First-principles data

formula, case, method, remark, result
"Si(100)-(2×1), with one OH and one H on each dimer, and every OH on the same side of the row", "reaction O-H* + Hf(MeCp)2Me(OMe) → O-Hf(MeCp)2(OMe)* + CH4 (Hf(MeCp)2Me(OMe) = methoxo(methyl)bis(methylcyclopentadienyl)hafnium), 1.18 nm² cell, gas at 10 Pa", transition-state theory on optB88-vdW//r²SCAN+rVV10, r2SCAN+rVV10 missed its lab check on sticking probabilities; with estimated vibrations, "log10 of the net rate per site in s⁻¹ at 150 °C, ignoring competing reactions 0.8; log10 of the net rate per site in s⁻¹ at 250 °C, ignoring competing reactions -0.4; log10 of the net rate per site in s⁻¹ at 350 °C, ignoring competing reactions -1.2; log10 of the net rate per site in s⁻¹ at 450 °C, ignoring competing reactions -1.8"
Co(0001) (clean surface), "reaction Ru(EtCp)2 → Ru(EtCp)* + EtCp* (Ru(EtCp)2 = bis(ethylcyclopentadienyl)ruthenium) at a full inhibitor layer of butylphosphonic acid (bound by BuPO3H2 → PC4H10O3* + ½ H2; 5.4 per nm²), at a gas pressure of 10 Pa, in a 1.47 nm² simulation cell", transition-state theory on rev-vdW-DF2//r²SCAN+rVV10, "not checked against measurements; a surface atom is drawn up, over an unknown barrier; from a constrained structure, not a true saddle; the final products' energy is unknown; the top may be a constrained point on the way into the layer; with estimated vibrations", "log10 of the net rate per site in s⁻¹ at 150 °C, ignoring competing reactions -55.7; log10 of the net rate per site in s⁻¹ at 250 °C, ignoring competing reactions -45.3; log10 of the net rate per site in s⁻¹ at 350 °C, ignoring competing reactions -38.2"
amorphous HfO2 surface with an OH density of 6.7 nm⁻², "reaction O-H* + HfCl4 → O-HfCl3* + HCl at a full inhibitor layer of isopropanol (bound by iPrOH + OH* → C3H7O* + H2O; 5.0 per nm²), at a gas pressure of 10 Pa, in a 1.19 nm² simulation cell", transition-state theory on HSE06-D3(BJ)//r²SCAN+rVV10, "not checked against measurements; from a constrained structure, not a true saddle; includes a rearrangement of the surface; one patch of a glass that a learned potential made; other bonds change too; with estimated vibrations", "log10 of the net rate per site in s⁻¹ at 150 °C, ignoring competing reactions -22.5; log10 of the net rate per site in s⁻¹ at 250 °C, ignoring competing reactions -18.5; log10 of the net rate per site in s⁻¹ at 350 °C, ignoring competing reactions -15.7"
amorphous Al2O3 surface with an OH density of 7.2 nm⁻², "reaction O-H* + Ru(acac)2(CO)2 → O-Ru(acac)(CO)2* + Hacac (Ru(acac)2(CO)2 = bis(acetylacetonato)dicarbonylruthenium), at a gas pressure of 10 Pa, in a 2.22 nm² simulation cell", transition-state theory on HSE06-D3(BJ)//r²SCAN+rVV10, r2SCAN+rVV10 missed its lab check on sticking probabilities; one patch of a glass that a learned potential made; the slab has a lower form, "log10 of the net rate per site in s⁻¹ at 150 °C, ignoring competing reactions -7.7; log10 of the net rate per site in s⁻¹ at 250 °C, ignoring competing reactions -5.3; log10 of the net rate per site in s⁻¹ at 350 °C, ignoring competing reactions -4.5; log10 of the net rate per site in s⁻¹ at 450 °C, ignoring competing reactions -4.2"
"clean NiSi(010) facet (space group No. 62 in the Pnma setting, shortest lattice vector b)", "reaction C5H14NSi* → CH2* + C4H12NSi* at a full inhibitor layer of (dimethylamino)trimethylsilane (bound by SiMe3(NMe2) → SiC5H14N* + ½ H2; 0.9 per nm²), in-plane cell area 1.13 nm²", transition-state theory on rev-vdW-DF2//r²SCAN+rVV10, "r2SCAN+rVV10 missed its lab check on layers' densities and losses; faster ways of decomposing weren't searched; the product can fall back, so it assumes a further step that takes 1 s; the products may lie far above their lowest places; the slab has a lower form; with estimated vibrations", "log10 of the net rate per site in s⁻¹ at 150 °C, ignoring competing reactions -10.9; log10 of the net rate per site in s⁻¹ at 250 °C, ignoring competing reactions -8.8; log10 of the net rate per site in s⁻¹ at 350 °C, ignoring competing reactions -7.4; log10 of the net rate per site in s⁻¹ at 450 °C, ignoring competing reactions -6.4"
wurtzite CoO(0001) with 5.7 bridging OH per nm² (a model of native cobalt oxide), "reaction HfCl4 → HfCl3* + Cl* at a full inhibitor layer of 3-hexyne (bound by hexyne + H* → C6H11*; 2.8 per nm²), less one molecule per cell,, at a gas pressure of 10 Pa, in a 1.40 nm² simulation cell", transition-state theory on r²SCAN+rVV10, "not checked against measurements; the product can fall back, so it assumes a further step that takes 1 s; with estimated vibrations", "log10 of the net rate per site in s⁻¹ at 150 °C, ignoring competing reactions -0.7; log10 of the net rate per site in s⁻¹ at 250 °C, ignoring competing reactions -0.3; log10 of the net rate per site in s⁻¹ at 350 °C, ignoring competing reactions -0.1"
W(110) (clean surface), "reaction [C6H6N]* + Ta(NMe2)5 → NMe2* + [C6H6N]Ta(NMe2)4* (Ta(NMe2)5 = pentakis(dimethylamido)tantalum) at a full inhibitor layer of aniline (bound by aniline → C6H6N* + ½ H2; 2.7 per nm²), less one molecule per cell,, at a gas pressure of 10 Pa, in a 1.48 nm² simulation cell", transition-state theory on optB88-vdW//r²SCAN+rVV10, "not checked against measurements; from a constrained structure, not a true saddle; with estimated vibrations", "log10 of the net rate per site in s⁻¹ at 150 °C, ignoring competing reactions -14.5; log10 of the net rate per site in s⁻¹ at 250 °C, ignoring competing reactions -12.9; log10 of the net rate per site in s⁻¹ at 350 °C, ignoring competing reactions -11.9"
Cu(111) (clean surface), "reaction Ru(EtCp)2 → C14H17Ru* + H* (by C-H scission; Ru(EtCp)2 = bis(ethylcyclopentadienyl)ruthenium) at a full inhibitor layer of isopropanol (bound by iPrOH → C3H7O* + ½ H2; 3.4 per nm²), at a gas pressure of 10 Pa, in a 1.48 nm² simulation cell", transition-state theory on rev-vdW-DF2//r²SCAN+rVV10, "not checked against measurements; assumes that the H is carried off; the inhibitors move aside, over an unknown barrier; with estimated vibrations", "log10 of the net rate per site in s⁻¹ at 150 °C, ignoring competing reactions -18.1; log10 of the net rate per site in s⁻¹ at 250 °C, ignoring competing reactions -14.8; log10 of the net rate per site in s⁻¹ at 350 °C, ignoring competing reactions -12.4"
"amorphous WO3 with 4.1 OH per nm² (a model of tungsten's native oxide), carrying the product of O-H* + Mo(cht)(CO)3 → O-Mo(CO)3(cht·H)*", "reaction Mo(CO)3(cht·H)* + H2 → Mo(CO)2(cht·H)(H2)* + CO, at a gas pressure of 10 Pa, in a 1.46 nm² simulation cell", transition-state theory on HSE06-D3(BJ)//r²SCAN+rVV10, not checked against measurements; one patch of a glass that a learned potential made; the precursor's own reaction is doubtful; with estimated vibrations, "log10 of the net rate per site in s⁻¹ at 150 °C, ignoring competing reactions -11.4; log10 of the net rate per site in s⁻¹ at 250 °C, ignoring competing reactions -8.4; log10 of the net rate per site in s⁻¹ at 350 °C, ignoring competing reactions -6.3; log10 of the net rate per site in s⁻¹ at 450 °C, ignoring competing reactions -4.8"
bare Ru(0001), "reaction HfCp2Me2 → C12H15Hf* + H* (by C-H scission; HfCp2Me2 = bis(cyclopentadienyl)dimethylhafnium) at a full inhibitor layer of 3-hexyne (bound by hexyne → C6H9* + ½ H2; 3.2 per nm²), less one molecule per cell,, 1.57 nm² cell, gas at 10 Pa", transition-state theory on rev-vdW-DF2//r²SCAN+rVV10, not checked against measurements; assumes that the H is carried off; with estimated vibrations, "log10 of the net rate per site in s⁻¹ at 150 °C, ignoring competing reactions -17.2; log10 of the net rate per site in s⁻¹ at 250 °C, ignoring competing reactions -14.6; log10 of the net rate per site in s⁻¹ at 350 °C, ignoring competing reactions -12.8"
"dried amorphous SiO2, with strained, exposed Si and 1.4 free OH per nm²", "reaction Ru(tmm)(CO)3 → Ru(tmm)(CO)2* + CO (Ru(tmm)(CO)3 = tricarbonyl(trimethylenemethane)ruthenium) at a full inhibitor layer of (dimethylamino)trimethylsilane (bound by SiMe3(NMe2) → SiC3H9* + C2H6N*; 0.7 per nm²), 1.45 nm² cell, gas at 10 Pa", transition-state theory on optB88-vdW//r²SCAN+rVV10, not checked against measurements; one patch of a glass that a learned potential made; the slab has a lower form; with estimated vibrations, "log10 of the net rate per site in s⁻¹ at 150 °C, ignoring competing reactions -8.2; log10 of the net rate per site in s⁻¹ at 250 °C, ignoring competing reactions -6.8; log10 of the net rate per site in s⁻¹ at 350 °C, ignoring competing reactions -5.9"
bare Mo(110), "reaction MoO2Cl2 → MoOCl2* + O* at a full inhibitor layer of butanethiol (bound by BuSH → C4H9S* + ½ H2; 5.9 per nm²), less one molecule per cell,, 1.54 nm² cell, gas at 10 Pa", transition-state theory on optB88-vdW//r²SCAN+rVV10, "not checked against measurements; from a constrained structure, not a true saddle; its electronic state is in doubt; the adsorbed precursor is ionized, so this holds only at about one per cell; the top may be a constrained point on the way into the layer; with estimated vibrations", "log10 of the net rate per site in s⁻¹ at 250 °C, ignoring competing reactions 4.2; log10 of the net rate per site in s⁻¹ at 400 °C, ignoring competing reactions 4.0; log10 of the net rate per site in s⁻¹ at 550 °C, ignoring competing reactions 3.5"
bare Rh(111), "reaction [C6H5N]H* + Hf(NMe2)4 → [C6H5N]Hf(NMe2)3* + HNMe2 (Hf(NMe2)4 = tetrakis(dimethylamido)hafnium) at a full inhibitor layer of aniline (bound by aniline → C6H6N* + ½ H2; 3.0 per nm²), 0.99 nm² cell, gas at 10 Pa", transition-state theory on r²SCAN+rVV10, not checked against measurements; r2SCAN+rVV10's magnetism here may be an artefact; with estimated vibrations, "log10 of the net rate per site in s⁻¹ at 150 °C, ignoring competing reactions -2.6; log10 of the net rate per site in s⁻¹ at 250 °C, ignoring competing reactions -3.4; log10 of the net rate per site in s⁻¹ at 350 °C, ignoring competing reactions -3.9"
"NH2/NH-terminated amorphous Si3N4 (4.3 NH2/nm², 4.3 NH/nm²)", "reaction N-H* + Rh(acac)3 → N-Rh(acac)2* + Hacac (Rh(acac)3 = tris(acetylacetonato)rhodium), at a gas pressure of 10 Pa, in a 2.33 nm² simulation cell", transition-state theory on optB88-vdW//r²SCAN+rVV10, r2SCAN+rVV10 missed its lab check on sticking probabilities; a lower path may exist; its edge-sharing tetrahedra may be unusually reactive; one patch of a glass that a learned potential made; the slab has a lower form, "log10 of the net rate per site in s⁻¹ at 150 °C, ignoring competing reactions -7.7; log10 of the net rate per site in s⁻¹ at 250 °C, ignoring competing reactions -6.6; log10 of the net rate per site in s⁻¹ at 350 °C, ignoring competing reactions -6.0; log10 of the net rate per site in s⁻¹ at 450 °C, ignoring competing reactions -5.6"
amorphous MoO3 with 4.1 OH/nm² (model of the native oxide on Mo), "reaction Ru(EtCp)2 → C14H17Ru* + H* (by C-H scission; Ru(EtCp)2 = bis(ethylcyclopentadienyl)ruthenium) at a full inhibitor layer of butanethiol (bound by BuSH + OH* → C4H9S* + H2O; 4.1 per nm²), at a gas pressure of 10 Pa, in a 1.46 nm² simulation cell", transition-state theory on r²SCAN+rVV10, "not checked against measurements; a higher saddle may lie on the way; a surface atom is drawn up, over an unknown barrier; from a constrained structure, not a true saddle; its electronic state is in doubt; one patch of a glass that a learned potential made; the product can fall back, so it assumes a further step that takes 1 s; with estimated vibrations", "log10 of the net rate per site in s⁻¹ at 150 °C, ignoring competing reactions -21.3; log10 of the net rate per site in s⁻¹ at 250 °C, ignoring competing reactions -19.9; log10 of the net rate per site in s⁻¹ at 350 °C, ignoring competing reactions -18.9"
a-Si2N2O with mixed termination (1.7 NH2 + 3.4 OH + 3.4 NH per nm²), "reaction O-[C3H9Si]* + Ru(EtCp)2 → O-Ru(EtCp)* + [C3H9Si]EtCp (Ru(EtCp)2 = bis(ethylcyclopentadienyl)ruthenium) at a full inhibitor layer of (dimethylamino)trimethylsilane (bound by SiMe3(NMe2) + H* → SiC3H9* + C2H7N; 2.5 per nm²), at a gas pressure of 10 Pa, in a 1.18 nm² simulation cell", transition-state theory on r²SCAN+rVV10, "not checked against measurements; from a constrained structure, not a true saddle; its edge-sharing tetrahedra may be unusually reactive; one patch of a glass that a learned potential made; the final products' energy is unknown; the slab has a lower form; with estimated vibrations", "log10 of the net rate per site in s⁻¹ at 150 °C, ignoring competing reactions -58.3; log10 of the net rate per site in s⁻¹ at 250 °C, ignoring competing reactions -47.5; log10 of the net rate per site in s⁻¹ at 350 °C, ignoring competing reactions -40.1"
disordered RuO2 on Ru(0001) with an OH density of 3.8 nm⁻² (ruthenium native-oxide model), "reaction [C4H9S]* + HfCl4 → Cl* + [C4H9S]HfCl3 at a full inhibitor layer of butanethiol (bound by BuSH + OH* → C4H9S* + H2O; 3.8 per nm²), at a gas pressure of 10 Pa, in a 1.57 nm² simulation cell", transition-state theory on optB88-vdW//r²SCAN+rVV10, "not checked against measurements; from a constrained structure, not a true saddle; its electronic state is in doubt; one patch of a glass that a learned potential made; the separated products may be too high; with estimated vibrations", "log10 of the net rate per site in s⁻¹ at 150 °C, ignoring competing reactions -11.6; log10 of the net rate per site in s⁻¹ at 250 °C, ignoring competing reactions -7.9; log10 of the net rate per site in s⁻¹ at 350 °C, ignoring competing reactions -5.6"
bare TiN(100), "reaction Mo(cht)(CO)3 → Mo(cht)(CO)2* + CO* (and then CO leaves to the gas; Mo(cht)(CO)3 = tricarbonyl(cycloheptatriene)molybdenum) at a full inhibitor layer of bis(dimethylamino)dimethylsilane (bound by SiMe2(NMe2)2 → SiC4H12N* + C2H6N*; 1.1 per nm²), less one molecule per cell,, 1.78 nm² cell, gas at 10 Pa", transition-state theory on r²SCAN+rVV10, not checked against measurements; a spectator ligand has slipped on or left its metal; with estimated vibrations, "log10 of the net rate per site in s⁻¹ at 150 °C, ignoring competing reactions 4.0; log10 of the net rate per site in s⁻¹ at 250 °C, ignoring competing reactions 4.1; log10 of the net rate per site in s⁻¹ at 350 °C, ignoring competing reactions 4.1"
H-terminated 4H-SiC(0001) (one H per surface Si atom), "reaction Si-H* + HfCp(NMe2)3 → Si-NMe2* + HfH(C5H5)(NMe2)2 (HfCp(NMe2)3 = (cyclopentadienyl)tris(dimethylamido)hafnium), at a gas pressure of 10 Pa, in a 0.98 nm² simulation cell", transition-state theory on ωB97M-V//r²SCAN+rVV10, r2SCAN+rVV10 missed its lab check on sticking probabilities; on the hexagonally stacked one of this polytype's two terraces; with estimated vibrations, "log10 of the net rate per site in s⁻¹ at 150 °C, ignoring competing reactions -27.8; log10 of the net rate per site in s⁻¹ at 250 °C, ignoring competing reactions -23.4; log10 of the net rate per site in s⁻¹ at 350 °C, ignoring competing reactions -20.3; log10 of the net rate per site in s⁻¹ at 450 °C, ignoring competing reactions -18.0"
amorphous InGaZnO4 surface with an OH density of 6.9 nm⁻², "reaction MoOCl4 → MoOCl3* + Cl*, at a gas pressure of 10 Pa, in a 1.16 nm² simulation cell", transition-state theory on rev-vdW-DF2//r²SCAN+rVV10, "this method missed its lab check on sticking probabilities; a higher saddle may lie on the way; includes a rearrangement of the surface; one patch of a glass that a learned potential made; other bonds change too; the adsorbed molecule has a nearly broken bond; the product can fall back, so it assumes a further step that takes 1 s; the product may have a lower form; the slab has a lower form", "log10 of the net rate per site in s⁻¹ at 150 °C, ignoring competing reactions -2.0; log10 of the net rate per site in s⁻¹ at 250 °C, ignoring competing reactions -1.6; log10 of the net rate per site in s⁻¹ at 350 °C, ignoring competing reactions -1.4; log10 of the net rate per site in s⁻¹ at 450 °C, ignoring competing reactions -1.3"
"Cu2O(100) with 5.6 bridging OH per nm² (a model of copper's native oxide), carrying the product of Ru(cymene)(chd) → C16H21Ru* + H* (by C-H scission, and then H2O leaves to the gas, taking the surface's OH with it)", "reaction Ru(cymene)(C6H7)* + H2 → RuH(C6H7)(cymene·H)*, at a gas pressure of 10 Pa, in a 1.43 nm² simulation cell", transition-state theory on HSE06-D3(BJ)//r²SCAN+rVV10, "not checked against measurements; a lower path may exist; the precursor's own reaction is doubtful; the product can fall back, so it assumes a further step that takes 1 s; with estimated vibrations", "log10 of the net rate per site in s⁻¹ at 150 °C, ignoring competing reactions -21.1; log10 of the net rate per site in s⁻¹ at 250 °C, ignoring competing reactions -19.0; log10 of the net rate per site in s⁻¹ at 350 °C, ignoring competing reactions -17.6; log10 of the net rate per site in s⁻¹ at 450 °C, ignoring competing reactions -16.6"
"CoSi2(111) terminating in a Si-Co-Si sandwich layer, without adsorbates", "reaction [C4H9S]* + HfCl4 → Cl* + [C4H9S]HfCl3 at a full inhibitor layer of butanethiol (bound by BuSH → C4H9S* + H*; 3.6 per nm²), less one molecule per cell,, at a gas pressure of 10 Pa, in a 1.10 nm² simulation cell", transition-state theory on optB88-vdW//r²SCAN+rVV10, not checked against measurements; with estimated vibrations, "log10 of the net rate per site in s⁻¹ at 150 °C, ignoring competing reactions -7.0; log10 of the net rate per site in s⁻¹ at 250 °C, ignoring competing reactions -4.5; log10 of the net rate per site in s⁻¹ at 350 °C, ignoring competing reactions -2.8"
"Cp2MoH2-exposed amorphous Ta2O5 (4.7 OH·nm⁻²) carrying O-MoH(C5H5)2* from reaction with O-H*, with H2 released", "reaction MoH(C5H5)2* + H2 → MoH2(C5H5)* + CpH, at a gas pressure of 10 Pa, in a 1.27 nm² simulation cell", transition-state theory on ωB97M-V//r²SCAN+rVV10, not checked against measurements; one patch of a glass that a learned potential made; the precursor's own reaction is doubtful; the slab has a lower form, "log10 of the net rate per site in s⁻¹ at 150 °C, ignoring competing reactions -25.3; log10 of the net rate per site in s⁻¹ at 250 °C, ignoring competing reactions -20.0; log10 of the net rate per site in s⁻¹ at 350 °C, ignoring competing reactions -16.3; log10 of the net rate per site in s⁻¹ at 450 °C, ignoring competing reactions -13.7"
hydroxylated h-La2O3(0001) with 10.0 OH nm⁻², "reaction Ru(dmbd)(CO)3 → RuC9H10O3* (in which the surface's O-H bond parts; Ru(dmbd)(CO)3 = tricarbonyl(2,3-dimethylbutadiene)ruthenium), at a gas pressure of 10 Pa, in a 1.20 nm² simulation cell", transition-state theory on HSE06-D3(BJ)//r²SCAN+rVV10, "r2SCAN+rVV10 missed its lab check on sticking probabilities; the product can fall back, so it assumes a further step that takes 1 s; the slab has a lower form; the surface has many forms, and lower ones may exist", "log10 of the net rate per site in s⁻¹ at 150 °C, ignoring competing reactions -0.1; log10 of the net rate per site in s⁻¹ at 250 °C, ignoring competing reactions -3.2; log10 of the net rate per site in s⁻¹ at 350 °C, ignoring competing reactions -5.4; log10 of the net rate per site in s⁻¹ at 450 °C, ignoring competing reactions -6.9"